Compound, System, Theory, Remark, Electric quadrupole coupling constant C_Q of the ²H nucleus [MHz], Asymmetry parameter of the nuclear quadrupole interaction
amorphous InGaZnO4 with a low mass density of 5.24 g cm⁻³, "H atom (neighbours In at 1.75 Å (which has 5 O); nearest O at 2.59 and 2.74 Å) at interstitial H (charge -1; as H on metal; nearest metals In at 1.7 Å, Ga at 2.7 Å, Zn at 3.0 Å, Zn at 3.3 Å and Ga at 3.5 Å)", r²SCAN, "such values missed their lab check, which had only other elements; a learned potential made the glass; usually not the lowest form at this charge", 0.057, 0.06